compound & space group & case & functional & ΔH$_f$ [eV per atom] \\
\hline
TaNbN$_2$ & Pmma, no. 51 & superlattice with 3/3 periodicity & DFT (PBEsol) & -1.29 \\